Calculated properties

When a random fcc Ag0.75Pd0.25 alloy is calculated with DFT-r2SCAN, the mean Bader charge of Pd is -0.18 e and the mean Bader charge of Ag is 0.06 e.